DFT results

* BaLa₂V₅ (P6₃/mmc, no. 194): DFT (PBE) calculated band gap on the k-point mesh, which may exceed the true gap (0 if below 0.1 eV) 0.00 eV